rev-vdW-DF2 run on reaction MoF* → Mo* + F* on Si-terminated Mo3Si(110) precovered with 14.8 Si per nm², slab area 1.35 × 10⁻¹⁴ cm² per cell (remark: this method missed its lab check on clean surfaces' barriers; the surface itself rearranges; the layer has a lower arrangement that the search missed; the barrier may be too high, as the path starts above the reactants' lowest state; the saddle has no imaginary mode on a rigid slab; a lower path, on which other bonds change too, may exist) finished: activation barrier from the adsorbed reactant = 0.88 eV
RPBE//rev-vdW-DF2 run on reaction Ru(C6H6)(tmm)* → Ru(C6H6)* + tmm* on Ru(0001) precovered with 3.1 tmm per nm², 1.59 nm² cell, tmm: trimethylenemethane (remark: only an estimate, as no saddle converged; the reactant is unbound in this method, so this means little) finished: activation barrier from the adsorbed reactant = 7.44 eV
optB88-vdW//rev-vdW-DF2 run on reaction Ir(EtCp)(chd)* → Ir(EtCp)* + chd* on Ir(211) precovered with 7.7 CO per nm², 1.82 nm² cell, chd: 1,3-cyclohexadiene (remark: the same calculation in rev-vdW-DF2 missed its lab check on clean surfaces' barriers; an adsorbate's ring lies on the surface, and has nearly left its metal; the barrier may be far too high, as the path may not begin at the reactant's lowest pose; the saddle has no imaginary mode on a rigid slab) finished: activation barrier from the adsorbed reactant = 1.53 eV
RPBE//rev-vdW-DF2 run on the reaction CHN(CH)CH2CH2N* → CHN(CH)CH2CHN* + H* on Co/Si-terminated CoSi2(110) finished: activation barrier from the adsorbed reactant = 1.56 eV
rev-vdW-DF2 run on the reaction AlH2I* → AlHI* + H* on Al-terminated Ni2Al3(10-11) (remark: this method missed its lab check) finished: activation barrier from the adsorbed reactant = 0.52 eV, energy of the transition state relative to the gas-phase reactant = -1.99 eV
RPBE//rev-vdW-DF2 run on the reaction SiH3Cl* → SiH2Cl* + H* on Si-terminated C54-TiSi2(111) precovered with 8.8 Br per nm², 1.36 nm² cell (remark: the surface itself rearranges; the layer rearranges into a lower form than its reference; the layer has a lower arrangement that the search missed; the barrier may be too high, as the path starts above the reactants' lowest state; counts from the reactant's rearranged layer; the top may be too high, as its layer is in a higher form than the reactant's; the search may have missed a lower arrangement of the layer; may include a further rebuilding of the surface; the layer is metastable; the reactant is unbound in this method, so this means little) finished: activation barrier from the adsorbed reactant = 2.79 eV
RPBE//rev-vdW-DF2 run on the reaction MoCl4* → MoCl3* + Cl* on Mo(321) precovered with 12.6 NH per nm², 1.11 nm² cell (remark: it may split as it lands) finished: activation barrier from the adsorbed reactant = 0.98 eV
RPBE//rev-vdW-DF2 run on the reaction SiF2N(CH3)2* → SiFN(CH3)2* + F* on Si/Ti-terminated Ti5Si3(0001) (remark: the program warned about an electronic state; the barrier may be too low, as DFT didn't follow the whole path) finished: activation barrier from the adsorbed reactant = 0.57 eV
r2SCAN+rVV10//rev-vdW-DF2 run on cleavage of SiH3Cl* into SiH2Cl* + H* on a NbSi2(10-12) slab terminated by Si and pre-covered by 3.9 N(CH3)2 per nm², slab area 1.53 × 10⁻¹⁴ cm² per cell (remark: the same calculation in rev-vdW-DF2 missed its lab check on clean surfaces' barriers; an adsorbed state may be short-lived; the layer rearranges into a higher form than its reference, and a lower one may exist) finished: activation barrier from the adsorbed reactant = 0.18 eV
RPBE//rev-vdW-DF2 run on reaction Ni(CH2CHCH2)(Cp)* → Ni(cyclo[CCHCHCHCH])(CH2CHCH2)* + H* on Si-terminated NiSi2(111) precovered with 5.2 H per nm², slab area 1.15 × 10⁻¹⁴ cm² per cell (remark: DFT didn't follow the whole path) finished: activation barrier from the adsorbed reactant = 1.04 eV, energy of the transition state relative to the gas-phase reactant = 0.87 eV, energy of the transition state less that on the clean surface, both relative to the gas = 0.14 eV
RPBE//rev-vdW-DF2 run on the reaction OH* → H* + O* on Al/Ru-terminated RuAl(110) finished: activation barrier from the adsorbed reactant = 0.87 eV
rev-vdW-DF2 run on elementary step Rh(CH2CHCH2)(CO)(ads) → Rh(CH2CHCH2)(ads) + CO(ads) on MnP-structured RhSi(011) (cell axes b < a < c) terminated by Si, at Si precoverage of 15.2 nm⁻², slab area 1.58 × 10⁻¹⁴ cm² per cell (remark: this method missed its lab check on clean surfaces' barriers; the surface itself rearranges) finished: activation barrier from the adsorbed reactant = 0.40 eV, reverse activation barrier from the separately adsorbed products = 0.45 eV
optB88-vdW//rev-vdW-DF2 run on AlHI* → AlI* + H* on Al/Cu-terminated η2-CuAl(001) (axes b < c < a) (remark: the same calculation in rev-vdW-DF2 missed its lab check) finished: activation barrier from the adsorbed reactant = 0.71 eV
RPBE//rev-vdW-DF2 run on the reaction Al(CH3)2Cl* → Al(CH3)Cl* + CH3* on Al-terminated θ-CuAl2(001) precovered with 2.2 Me-amd per nm², 1.83 nm² cell, Me-amd: N,N'-dimethylacetamidinate (remark: the layer rearranges into a lower form than its reference; the layer has a lower arrangement that the search missed; the barrier may be too high, as the path starts above the reactants' lowest state; counts from the reactant's rearranged layer; the top may be too high, as its layer is in a higher form than the reactant's) finished: activation barrier from the adsorbed reactant = 1.28 eV
optB88-vdW//rev-vdW-DF2 run on splitting of SiF3N(CH3)2* into N(CH3)2* and SiF3* on the (010) face of NiSi terminated by nickel and silicon (b the shortest axis, c the longest) (remark: the same calculation in rev-vdW-DF2 missed its lab check) finished: activation barrier from the adsorbed reactant = 0.26 eV, energy of the transition state relative to the gas-phase reactant = -0.37 eV
RPBE//rev-vdW-DF2 run on the reaction Ta(NH2)I5* → TaI5* + NH2* on N-terminated ε-TaN(10-11) (remark: the path may rise further; only an estimate, as no saddle converged; a reactant or product has no intact minimum) finished: activation barrier from the adsorbed reactant = 0.19 eV